formula & symmetry & system & functional & result \\
\hline
K$_{2}$CsBr$_{3}$ & #71 & (010) facet, film 3.4 angstroms in thickness & r²SCAN & surface formation energy 0.1 J m-2 \\
InTi$_{4}$N$_{2}$S & #187 & point defect $\mathrm{Cd_{In}}$, 1 of 4 replaced & r²SCAN & ΔE$_{sub}$ 0.3 eV \\
Ge$_{7}$C & #215 & point defect $\mathrm{V_{Ge}}^{0}$ (next to 1 C), 32-site supercell, μ_C at the C-rich limit & GGA-PBEsol & formation energy E$_{f}$ 1.9 eV \\
InAu$_{8}$ & #12 & - & GGA-PBEsol & unit-cell edge length a 9.565 angstrom; length of lattice vector b 8.694 angstrom; length of lattice vector c 4.184 angstrom \\